Calculated properties

Task: estimate the GFN1-xTB (tight binding) result for trigonal WZrS₂Se₂ (P3m1) (-0.8% (0001) biaxial strain) (remark: doubtful: it relaxed to a cell whose proportions differ from the given one's by over 8%).
Answer: mean atomic volume 19.8 Å^3/atom

Task: estimate the evGW0@r2SCAN result for tetragonal CuAl₂AsTe₂ (I4̄m2).
Answer: computed band gap 1.54 eV